formula & space group & system & method & remark & electron affinity (EA) [eV] & experiment \\
\hline
CuLaBaS$_{3}$ & Pnma & (001) surface, terminated by Cu over S, from the bulk band edges & HSE06 & - & 3.3 & - \\
C$_{8}$H$_{6}$Br$_{2}$CdN$_{4}$ & Cmcm & (110) surface, terminated by 2 Br (out of CNBr$_{2}$) over Cd, from the bulk band edges & r2SCAN+rVV10 & - & 5.7 & - \\
BiSrBa$_{3}$O$_{6}$ & R-3 & (11-20) surface, terminated by Ba$_{2}$O over O, from the bulk band edges & r2SCAN & - & 1.6 & - \\
Sb$_{2}$Te$_{2}$S & Pnma & (010) surface, terminated by Sb$_{2}$Te$_{2}$S over Sb$_{2}$Te$_{2}$S, from the bulk band edges & r2SCAN+rVV10 & - & 4.4 & - \\
Sn$_{2}$CaBa$_{3}$ & Ibam & (110) surface, terminated by half a layer of Ba over Ba, from the bulk band edges & HSE06 & - & 1.7 & - \\
MgB4O7 & Cmcm & (210) surface, ending in BO (out of B3O6) over BO, B2O5 (out of B3O6) and Mg, from the bulk band edges & r2SCAN & - & -0.5 & - \\
Nd2Ta2O7Cl2 & C2/m & (010) surface, ending in Nd2Ta2O7Cl2 over Nd2Ta2O7Cl2, from the bulk band edges & r2SCAN & 4f levels left out & 3.0 & - \\
Ga4GeSb2Te & I-42m & (001) surface, ending in half a plane of Sb over 2 Ga, from the bulk band edges & r2SCAN+rVV10 & - & 4.3 & - \\
BaCr(PO4)2 & C2/m & (11-2) surface, ending in O over O and 2 O, from the bulk band edges & HSE06 & - & 6.8 & - \\
iridium pentafluoride (IrF$_{5}$) & C2/c & (100) surface, terminated by F over F and IrF, from the bulk band edges & HSE06 & - & 8.0 & - \\
Hg2ZnS3 & Cmc21 & (110) surface, ending in HgZnS over S, from the bulk band edges & r2SCAN & - & 5.2 & - \\
NiPdF6 & R-3 & (10-11) surface, ending in half a plane of Ni over F, from the bulk band edges & r2SCAN+U & - & 7.6 & - \\
gadolinium aluminate (GdAlO$_{3}$) & R-3c & (11-20) surface, terminated by 2 O over O, from the bulk band edges & r2SCAN & - & 2.5 & - \\
La$_{3}$VO$_{8}$H$_{3}$ & P2$_{1}$/m & (001) surface, terminated by 2 O over OH$_{3}$, from the bulk band edges & HSE06 & - & 1.2 & - \\
KY2CuS4 & Cmcm & (001) surface, ending in KCuS over S, from the bulk band edges & r2SCAN & - & 3.2 & - \\
VCdNaO$_{4}$ & Cmcm & (010) surface, terminated by 2 O over Na, from the bulk band edges & HSE06 & - & 3.5 & - \\
BiCa$_{2}$Na$_{3}$O$_{6}$ & Fddd & (103) surface, terminated by O over Na$_{3}$Ca$_{2}$BiO$_{4}$, from the bulk band edges & r2SCAN & - & 2.9 & - \\
antimony(III) sulfide (Sb$_{2}$S$_{3}$) & C2/m & (20-1) surface, terminated by Sb over Sb and S, from the bulk band edges & r2SCAN+rVV10 & - & 4.0 & - \\
thallous iodide (TlI) & Cmcm & (111) surface, terminated by I over Tl, from the bulk band edges & r2SCAN+rVV10 & - & 3.4 & TlI (Cmcm): electron affinity 3 eV (p-type) \\
Ge5Si11 & P1 & (010) surface, ending in Ge over Si and Ge, from the bulk band edges & HSE06 & - & 4.1 & - \\
KTlBr4 & Pnna & (101) surface, ending in Br over Tl, Br, Br, Br and K, from the bulk band edges & HSE06 & - & 5.8 & - \\
BaGeAs$_{2}$O$_{8}$ & C2/m & (11-2) surface, terminated by O over O, O, O and BaGeAs$_{2}$, from the bulk band edges & HSE06 & - & 4.0 & - \\
CaVO2 & R-3m & (10-14) surface, ending in CaVO2 over CaVO2, from the bulk band edges & r2SCAN+U & - & -0.6 & - \\
TiPr$_{2}$O$_{5}$ & Pnma & (110) surface, terminated by half a layer of O over Pr, Pr, Ti, 3 O, 3 O, Ti, Pr, Pr, 4 O and Pr, from the bulk band edges & r2SCAN & 4f levels left out & 2.0 & - \\